First-principles data

Li2HfBr6 in P-31m
functional: rev-vdW-DF2
calculated minimum direct band gap: 3.175 eV

molybdenum dioxydichloride (MoO2Cl2) in Cc, neutral Mo self-interstitial (Mo_i), 30-atom simulation cell
functional: r²SCAN+rVV10
maximum atomic displacement in the host lattice: 0.688 Å

Ba3NiO4 in R-3c, Ge atom occupying a Ni lattice site (Ge_Ni), 1 out of 4
functional: r²SCAN+rVV10
remark: doubtful: it includes the strain energy of another functional's geometry
ΔE_sub: -1.36 eV

(010)-oriented YWO4 surface in Cmmm, 13.8 Å slab
functional: DFT (LDA)
work function: 4.38 eV

PdNi2Zn3, slab cut parallel to the (110) plane, approx. thickness 8 Å, Mn instead of the outermost Ni
functional: DFT (LDA)
near-EF spin polarization: -23.05 %
largest local magnetic moment (spin contribution): 3.423 μB

Ba2CuZn3Sn4 in C222, Ge atom occupying a Sn lattice site (Ge_Sn) (site 1 of 3), 1 out of 12
functional: DFT-r2SCAN
ΔE_sub: 0.25 eV

Au2AgAl in P4/mmm, neutral antisite Al on the Au sublattice (Al_Au), 32-atom simulation cell
functional: DFT-HSE06
DOS within ~0.4 eV of EF: 0.246 states/eV per atom

NiGaAlO4 in Imma, Sn atom occupying a Ga lattice site (Sn_Ga), 1 out of 4
functional: r²SCAN+rVV10
remark: not the ground state; doubtful: the moment doesn't fit the electron count, so bands are partly filled on this k-mesh
cell spin magnetic moment: 7.458 μB
largest local magnetic moment (spin contribution): 1.651 μB